Simulation summary

Formula	System	Theory	Remark	ΔBE(Al 2p3/2) vs. the substrate peak [eV]
pristine α-Al₂O₃(0001)	surface Al atom (bonded to 3 O, and to O of the adsorbate; 0.2 Å above the adsorbate-free surface's top heavy atom) beside reacted SiMe3(OH) (split into C2H7OSi (on Al and O) and CH3 (on Al)), surface concentration Γ = 0.73 nm⁻²	PBEsol ΔSCF on r²SCAN+rVV10 geometries	its lab check passed, but had no case like this; other products may be lower	0.06